the La-Y-Rh compound La₂YRh (space group Cmcm) was studied in r2SCAN, where its field gradient Vzz (Rh) equals 8.42 ×10²¹ V/m² and its field gradient's asymmetry (Rh) equals 0.61.

LaYCo₂Si₄ (lanthanum yttrium cobalt silicide) (space group Amm2) was studied in r2SCAN, where its field gradient Vzz (La) equals 5.14 ×10²¹ V/m², its field gradient's asymmetry (La) equals 0.54, its quadrupole coupling size (La) equals 25.6 MHz, its highest NQR line (La) equals 5.32 MHz, its field gradient Vzz (Y) equals 2.36 ×10²¹ V/m² and its field gradient's asymmetry (Y) equals 0.37.

Within r2SCAN+rVV10, C₁₆H₁₆N₄OS (space group P1̄) is found to have a field gradient Vzz (O) of 17.1 ×10²¹ V/m², a field gradient's asymmetry (O) of 0.72, a quadrupole coupling size (O) of 10.6 MHz, a highest NQR line (O) of 2.94 MHz, a field gradient Vzz (S) of 21.3 ×10²¹ V/m² and a field gradient's asymmetry (S) of 0.61.

Within r2SCAN, the Mg-Sn compound MgSn (space group R3̄m) is found to have a field gradient Vzz (Mg) of -0.92 ×10²¹ V/m², a field gradient's asymmetry (Mg) of 0.00, a quadrupole coupling size (Mg) of 4.44 MHz, a highest NQR line (Mg) of 1.33 MHz, a field gradient Vzz (Sn) of -26.1 ×10²¹ V/m² and a field gradient's asymmetry (Sn) of 0.00.

RbPbIrCl₆ (rubidium lead iridium chloride) (space group P3̄1c) was studied in r2SCAN+rVV10, where its field gradient Vzz (Rb) equals -0.94 ×10²¹ V/m², its field gradient's asymmetry (Rb) equals 0.00, its quadrupole coupling size (Rb) equals 3.03 MHz, its highest NQR line (Rb) equals 1.52 MHz, its field gradient Vzz (Pb) equals 17.0 ×10²¹ V/m² and its field gradient's asymmetry (Pb) equals 0.00.

C₃H₆N₄O (space group P2₁/c) was studied in r2SCAN+rVV10, where its field gradient Vzz (O) equals -16.0 ×10²¹ V/m², its field gradient's asymmetry (O) equals 0.99, its quadrupole coupling size (O) equals 9.88 MHz and its highest NQR line (O) equals 2.62 MHz.

Within r2SCAN, Na2Au2Zn (space group Immm) is found to have a field gradient Vzz (Na) of -0.73 ×10²¹ V/m², a field gradient's asymmetry (Na) of 0.88, a quadrupole coupling size (Na) of 1.85 MHz, a highest NQR line (Na) of 1.04 MHz, a field gradient Vzz (Zn) of -8.22 ×10²¹ V/m² and a field gradient's asymmetry (Zn) of 0.96.

(H₃O)In(HPO₃)₂ (space group P6₃mc) was studied in r2SCAN+rVV10, where its field gradient Vzz (In) equals 3.46 ×10²¹ V/m², its field gradient's asymmetry (In) equals 0.00, its quadrupole coupling size (In) equals 64.6 MHz and its highest NQR line (In) equals 10.8 MHz.

Ba₂MnNpS₆ (barium manganese neptunium sulfide) (space group C2/m) was studied in r2SCAN, where its field gradient Vzz (Ba) equals -2.90 ×10²¹ V/m², its field gradient's asymmetry (Ba) equals 0.70, its quadrupole coupling size (Ba) equals 16.5 MHz, its highest NQR line (Ba) equals 8.92 MHz, its field gradient Vzz (Mn) equals -0.38 ×10²¹ V/m² and its field gradient's asymmetry (Mn) equals 0.83.

Within r2SCAN, the Y-Mg-Fe compound Y₂Mg₂Fe (space group I4/mmm) is found to have a field gradient Vzz (Y) of 0.56 ×10²¹ V/m², a field gradient's asymmetry (Y) of 0.00, a field gradient Vzz (Mg) of -0.36 ×10²¹ V/m², a field gradient's asymmetry (Mg) of 0.00, a quadrupole coupling size (Mg) of 1.75 MHz and a highest NQR line (Mg) of 0.524 MHz.

Within r2SCAN, Ti2CoNi (space group P4/mmm) is found to have a field gradient Vzz (Ti) of 0.11 ×10²¹ V/m², a field gradient's asymmetry (Ti) of 0.00, a quadrupole coupling size (Ti) of 0.636 MHz, a highest NQR line (Ti) of 0.136 MHz, a field gradient Vzz (Co) of 0.11 ×10²¹ V/m² and a field gradient's asymmetry (Co) of 0.00.

Within r2SCAN, BaBiF6 (space group P42/mcm) is found to have a field gradient Vzz (Ba) of 7.05 ×10²¹ V/m², a field gradient's asymmetry (Ba) of 0.00, a quadrupole coupling size (Ba) of 40.2 MHz, a highest NQR line (Ba) of 20.1 MHz, a field gradient Vzz (Bi) of -11.0 ×10²¹ V/m² and a field gradient's asymmetry (Bi) of 0.49.